First-principles data

Pb2Zr2Se5S [Pm]; rev-vdW-DF2 (remark: doubtful: the average over energy may be far from the value at the Fermi level itself, and can even change the other way); D(E) averaged from about 0.4 eV below to about 0.4 eV above E$_{F}$: 0.258 states/eV per atom
rhombohedral CrTiN$_{2}$ [R$\bar{3}$m, no. 166], W$_{\mathrm{Ti}}$ center, 1-in-7 replacement; DFT-PBEsol; D(E) averaged from about 0.4 eV below to about 0.4 eV above E$_{F}$: 0.428 states/eV per atom; spin polarization P close to the Fermi level: -12.84 %; total magnetic moment per cell: 12.9 Bohr magnetons; maximum local spin moment: 1.861 Bohr magnetons